rhombohedral Cu2In3Sn (No. 160) by r2SCAN → formation energy -0.05 eV/atom